Computed values

r²SCAN gives Sb2AlP2As in P-3m1 a Drude plasma energy (mean over directions) of 5.715 eV, a Drude plasma energy (in the basal plane) of 5.665 eV, a Drude plasma energy (along c) of 5.812 eV, a resistivity times mean free path, ρλ (mean over directions) of 14.40 10⁻¹⁶ Ω m², a resistivity times mean free path, ρλ (in the basal plane) of 14.44 10⁻¹⁶ Ω m² and a resistivity times mean free path, ρλ (along c) of 14.32 10⁻¹⁶ Ω m².